Task: estimate the ωB97M-V/SMD//B3LYP-D4 with 12 explicit outer waters plus a DLPNO-CCSD(T) correction found without them result for the aqueous equilibrium [BF(OH)3]⁻ + HF ⇌ [BF2(OH)2]⁻ + H2O (remark: not checked against measurements, and ωB97M-V/SMD's mean absolute error on binding constants is 1.8 log units).
Answer: log Keq at 25 °C 4.7

Task: estimate the rev-vdW-DF2 result for SiCl2F2 adsorbed on the Si-terminated NbSi2(10-12) surface.
Answer: longest F-Si bond length in the adsorbate 1.59 angstrom and silicon–chlorine bond length in the adsorbate 2.02 angstrom

Task: estimate the r²SCAN result for GaN (P63mc) with Be on 2.78% of the Ga sites (1.2×10²¹ cm⁻³) (periodic array of neutral dopants, at the undoped r2SCAN lattice, no spin-orbit coupling) (remark: not checked against measurements).
Answer: hole–dopant scattering potential (rms matrix element × cell volume) for states 0.61 Å⁻¹ apart and 0.17 eV from the band edge 24 eV Å³

Q: What does transition-state theory on r2SCAN+rVV10 give for the etch step (*O)Si(OH)3 + H2O(g) → *OH + Si(OH)4(g) (H2O breaking the last Si-O back bond; once the site has reacted with 1 H2O) on amorphous SiO2 with 4.1 OH per nm² (at a site where one Si atom starts bonded to O at 1.61, O at 1.62, O at 1.63, O at 1.64 Å, 1.45 nm² cell) (remark: this method missed its lab check on barriers; a higher saddle may lie on the way; one patch of a glass that a learned potential made; one site of one small amorphous model; the surface is metastable, as it has a lower form)?
A: The log10 of the rate of passing over the activation barrier in s⁻¹ per available site, gas reactant at 1 Torr, 250 °C is -6.1, the log10 of the rate of passing over the activation barrier in s⁻¹ per available site, gas reactant at 1 Torr, 600 °C is -2.8, the log10 of the kinetic constant in s⁻¹ for the adsorbed molecule passing over the barrier at 25 °C is -13.2, the log10 of the kinetic constant in s⁻¹ for the adsorbed molecule passing over the barrier at 250 °C is -2.1 and the log10 of the kinetic constant in s⁻¹ for the adsorbed molecule passing over the barrier at 600 °C is 3.7.

Task: estimate the scalar-relativistic CCSD(T) result for an isolated neutral Cr–Ga atom pair (spin-polarized (unrestricted), lowest state found) (remark: unlike r2SCAN's).
Answer: excess of α over β electrons at an interatomic distance of 1.6 Å 3

Q: What does r²SCAN give for an O atom (bonded to 1 In and 2 Ga; 3.47 Å from the defect) at interstitial H (charge -1; as H on metal; nearest metals Zn at 1.7 Å, Zn at 1.7 Å, Ga at 2.8 Å, Zn at 3.4 Å and Ga at 3.5 Å) in InGaZnO4 in the amorphous state (remark: such values missed their lab check; a learned potential made the glass; usually not the lowest form at this charge; includes a lasting rearrangement of the glass)?
A: The ¹⁷O quadrupolar coupling constant C_Q is 5.18 MHz and the quadrupolar asymmetry parameter ηQ is 0.43.

Q: What does PBEsol give for Mg-Nb co-doped wurtzite GaN with 8.33% Mg and 4.17% Nb on the cation sites (unstressed, disorder represented by a single Ga42Mg4Nb2N48 quasirandom cell) (remark: not checked against measurements)?
A: The lattice constant a is 3.209 angstrom and the c-axis length is 5.202 angstrom.

Q: What does r2SCAN ΔSCF on r2SCAN+rVV10 geometries give for an O atom (bonded to C, and to Ru of the surface) of intact adsorbed tBuCOOH on Ru(0001), with a quarter layer of O in hcp hollows (2×2) (coverage 0.99 per nm²) (remark: its lab check passed, but had no case like this)?
A: The O 1s binding energy (referenced to the Fermi level, calibrated to one measured line) is 532.06 eV.

Task: estimate the rev-vdW-DF2 on r2SCAN+rVV10 geometries result for Ti/1H-MoS2 free-standing monolayer with one S2 double vacancy, both S atoms of a column removed (one Ti atom) (remark: the same calculation in r2SCAN+rVV10 missed its lab check).
Answer: depth of the deepest binding site below the free-atom energy (positive if bound) 5.23 eV, saddle-point energy for permeation relative to the free atom -1.73 eV, energy at the global minimum site vs. adatom on the pristine sheet -2.51 eV and energy of the penetration transition state referenced to the adatom on the pristine sheet 0.99 eV

Q: What does transition-state theory on r2SCAN+rVV10 give for dicarbonyl(methylcyclopentadienyl)(nitrosyl)molybdenum adsorbed on a full inhibitor layer of acetic acid (bound by AcOH + OH* → C2H3O2* + H2O; 5.4 per nm²) on amorphous Al2O3 with 7.2 OH per 100 Å² of surface (1.11 nm² slab cell, gas phase at 10 Pa) (remark: not checked against measurements; one patch of a glass that a learned potential made; the reference layer relaxed to a lower form; the slab has a lower form; with estimated vibrations)?
A: The log10 of the equilibrium site occupancy (fraction of sites) by the intact molecule at 250 °C, neglecting reactions is -8.1.

Task: estimate the PBE0-D3(BJ) result for gaseous SiBrCl3.
Answer: total dipole moment 0.18 D, energy of the highest occupied molecular orbital (HOMO) -9.05 eV, computed ε_LUMO − ε_HOMO 7.91 eV, E_ZPE 17.9 kJ mol⁻¹ and absolute entropy at 298 K and standard pressure 355 J/(mol K)

Task: estimate the PBE0-D3(BJ) result for the gas-phase reaction SiH2Cl2 + HF → SiH2FCl + HCl.
Answer: enthalpy of reaction at 298 K -35.9 kJ mol⁻¹ and molar reaction entropy Δ_rS_m at 298 K and 1 bar 7 J/(mol K)

Q: What does BEEF-vdW on rev-vdW-DF2 geometries give for an ordered monolayer of the thiol C6H5F9S (R-SH → RS* + ½ H2, R = 1H,1H,2H,2H-perfluorohexyl) on clean Mo(110) single-crystal surface (2.38 × 10¹⁴ molecules/cm², 1 per cell) (remark: not checked against measurements)?
A: The ΔE_rxn per molecule (vs uncoated surface + gas, negative if favourable) is -2.62 eV and the surface work function prior to functionalisation is 4.79 eV.

Q: What does r2SCAN+rVV10 give for wurtzite Al0.75Sc0.25N with Hf on 6.25% of the cation sites and compensating vacancies on 2.08% of the cation sites ((0001) film at -1% biaxial strain, one quasi-random Al32Sc12Hf3N48 cell) (remark: not checked against measurements)?
A: The lattice constant a is 3.241 angstrom and the c-axis length is 4.982 angstrom.

Task: estimate the r²SCAN result for a Zn atom (bonded to 4 O; 3.84 Å from the defect) at interstitial H (charge -1; as H on metal; nearest metals Zn at 1.6 Å, Zn at 1.7 Å, Zn at 2.2 Å, Zn at 2.8 Å and Zn at 3.2 Å) in amorphous Ga-Zn-O with Ga:Zn = 1:5 (remark: not checked against measurements; a learned potential made the glass; usually not the lowest form at this charge; includes a lasting rearrangement of the glass; without the cell's charged background, about 0.2 eV higher per unit of positive charge; with the core hole its sign may differ).
Answer: initial-state Zn 1s core-level binding energy shift relative to the Zn average in the defect-free film 0.36 eV and Zn 1s BE shift (initial state only, same atom, defective minus pristine) 0.10 eV

Task: estimate the r2SCAN+rVV10 result for the reaction Mo(CO)6 → Mo(CO)5* + CO (neutral ligand's displacement) on monoclinic HfO2(-111) with hydroxyl coverages of 2.3 OH/nm² (terminal) and 2.3 OH/nm² (bridging) (1.31 nm² simulation cell) (remark: a more strongly bound state lies off this path).
Answer: ΔZPE‡ (transition state minus adsorbed state) -0.04 eV and ZPE contribution to the adsorption energy of the precursor state before reaction 0.03 eV

Task: estimate the r²SCAN result for an O atom (bonded to 2 Ga and 1 Zn at 1.81 to 1.94 Å) in amorphous In-Ga-Zn oxide (In:Ga:Zn = 1:4:1) (defect-free, quenched sample 2) (remark: such values missed their lab check; a learned potential made the glass).
Answer: ¹⁷O quadrupolar coupling constant C_Q 4.81 MHz and quadrupolar asymmetry parameter ηQ 0.68

Q: What does ωB97M-V/SMD//B3LYP-D4 give for the aqueous cleavage of the Si-Ge bond of Si(OSiH3)2(GeH3)-GeH3 (a cluster model of SiGe under its native oxide) by OH⁻ (3 further explicit waters, etchant at 1 mol/L, associative path) (remark: this method missed its lab check; in ωB97M-V/SMD it lies below a neighboring minimum, so is no barrier from that side)?
A: The ΔG_TS2 relative to the free reactants (Si-Ge breaking, T = 25 °C) is -5.9 kJ mol⁻¹.

Q: What does r2SCAN-D4//PBE0-D3(BJ) give for the gas-phase reaction InH2(NEt2) → InH + HNEt2 (remark: not checked against measurements)?
A: The enthalpy of reaction at 298 K is 29.4 kJ mol⁻¹.

Task: estimate the r2SCAN+rVV10//rev-vdW-DF2 result for the reaction Ti(cyclo[CCHCHCHCH])Cl3* → TiCl3* + cyclo[CCHCHCHCH]* on Al-terminated γ-TiAl(110) (remark: the same calculation in rev-vdW-DF2 missed its lab check; the slab's lower magnetic state isn't used).
Answer: transition-state energy relative to the adsorbed reactant 0.64 eV

Task: estimate the HSE06-D3(BJ)//r2SCAN+rVV10 result for MoCl5 adsorbed on a full inhibitor layer of acetylacetone (enol) (bound by Hacac + OH* → C5H7O2* + H2O; 2.8 per nm²) on w-CoO(0001) with a bridging OH density of 5.7 × 10¹⁴ cm⁻² (Co native oxide model) (1.40 nm² periodic slab model) (remark: not checked against measurements; a surface atom is drawn up, over an unknown barrier; includes a rearrangement of the surface).
Answer: energy of molecular adsorption, with negative values meaning bound -3.68 eV

Q: What does r2SCAN-D4//PBE0-D3(BJ) give for the gas-phase reaction AlH2(OSiMe3) → AlH + SiMe3(OH) (remark: not checked against measurements)?
A: The ΔH‡ (298 K), one step is 296.4 kJ mol⁻¹.

Q: What does LAK + Boltzmann transport with a constant relaxation time give for Heusler Pd2ZrAl (space group Fm-3m) (r2SCAN structure) (remark: the same calculation in r2SCAN missed its lab check on Hall coefficients for a constant mean free path; the lattice has imaginary phonons at 295 K in one or more functionals)?
A: The weak-field ordinary Hall coefficient at 295 K is 0.323 ×10⁻¹⁰ m³/C.

Q: What does harmonic transition-state theory on optB88-vdW//rev-vdW-DF2 give for the reaction NH3* + O* → NH2* + OH* on Ir(211) (remark: the same calculation in rev-vdW-DF2 missed its lab check on barriers; the barrier may be too low, as DFT didn't follow the whole path)?
A: The log10 of the forward rate coefficient in s⁻¹ per surface site at 200 °C, for unit coverages of the reactants is 4.9, the log10 of the forward rate coefficient in s⁻¹ per surface site at 300 °C, for unit coverages of the reactants is 6.2, the log10 of the forward rate coefficient in s⁻¹ per surface site at 400 °C, for unit coverages of the reactants is 7.1 and the log₁₀(k_−1/s⁻¹), reverse step, per site with θ = 1 for each reacting adsorbate, T = 300 °C is 4.0.

Q: What does one-shot HSE06 on r2SCAN+rVV10 orbitals and geometries give for an isolated slab of 4 cation layers cleaved from bulk brookite TiO2 parallel to (001) (Miller indices referred to a 9.2 × 5.4 × 5.1 Å cell, clean surface) (remark: this method missed its lab check; the k-mesh can miss a band edge)?
A: The depth of the bulk valence band maximum below the average of the two surface vacuum levels is 8.12 eV.

Task: estimate the ωB97X-D3(BJ) result for gaseous InI3⁻ (doublet, anion of: indium triiodide).
Answer: ω_harm (mode 1 of 6, numbered by increasing wavenumber) 38 1/cm, ω_harm (mode 2 of 6, numbered by increasing wavenumber) 39 1/cm, ω_harm (mode 3 of 6, numbered by increasing wavenumber) 58 1/cm, ω_harm (mode 4 of 6, numbered by increasing wavenumber) 157 1/cm, ω_harm (mode 5 of 6, numbered by increasing wavenumber) 185 1/cm and ω_harm (mode 6 of 6, numbered by increasing wavenumber) 186 1/cm

Task: estimate the detailed balance with unit sticking on r2SCAN+rVV10//rev-vdW-DF2 result for atomic Cl adsorbate on the Si termination of PtSi(011) (b < a < c) (remark: the same calculation in rev-vdW-DF2 missed its lab check on binding energies).
Answer: log10 k_des(200 °C) in s⁻¹ -28.0, log10 k_des(300 °C) in s⁻¹ -20.6 and log10 k_des(400 °C) in s⁻¹ -15.5

Q: What does scalar-relativistic r2SCAN give for an isolated neutral Ru–Pd atom pair (lowest-energy state found, ratio of the interatomic potential to the unscreened nuclear repulsion) (remark: not checked against measurements)?
A: The screening function at r = 0.8 Å is 0.0152, the screening function at r = 0.9 Å is 0.0100, the screening function at r = 1 Å is 0.00671, the screening function at r = 1.1 Å is 0.00453, the screening function at r = 1.2 Å is 0.00306 and the screening function at r = 1.3 Å is 0.00206.

Task: estimate the ωB97X-D3(BJ) result for gaseous SiMe(OH)⁺ (doublet, cation of: hydroxo(methyl)silicon).
Answer: zero-point energy 1.358 eV, harmonic frequency of the softest vibrational mode 55 1/cm and highest ν_harm 3847 1/cm

Q: What does r2SCAN with a full core hole give for the mean spectrum of 8 random O atoms in amorphous indium gallium zinc oxide with an atomic ratio of In:Ga:Zn = 2:2:1 (quenched structure 1, no defects, broadening of 1 eV, energy axis shifted so the ZnO peak matches experiment) (remark: such values missed their lab check; a learned potential made the glass)?
A: The photon energy at which the O K-edge absorption cross section first reaches 0.25 Mb is 531.98 eV, the normalized first moment of the O K-edge XAS spectrum over 528–548 eV is 538.35 eV, the 1st peak energy in O K-XANES (of 2 peaks) is 533.9 eV and the O K-edge NEXAFS peak energy (2nd peak out of 2) is 536.8 eV.

Q: What does r2SCAN+rVV10 give for polar orthorhombic (Pca21) ZrO2 with Al on 6.25% of the cation sites, compensating vacancies on 1.56% of the O sites and uncompensated vacancies on 1.56% of the O sites (stress-free, one quasi-random Zr30Al2O62 cell) (remark: not checked against measurements)?
A: The lattice constant a is 5.246 angstrom, the b lattice parameter is 5.037 angstrom and the c-axis length is 5.057 angstrom.

Task: estimate the r2SCAN+rVV10 result for tetragonal (P4mm) PbTiO3(001) sandwiched between short-circuited Pd(001) electrodes (17 cation planes thick, ending in TiO2, fcc Pd strained to fit the film, abrupt single-domain model, planes counted from the interface that the polarization points away from) (remark: not checked against measurements).
Answer: mean cation Bader charge q_Bader in cation plane 13 2.30 e, mean cation Bader charge q_Bader in cation plane 14 1.43 e, mean cation Bader charge q_Bader in cation plane 15 2.30 e, mean cation Bader charge q_Bader in cation plane 16 1.43 e and mean cation Bader charge q_Bader in cation plane 17 2.10 e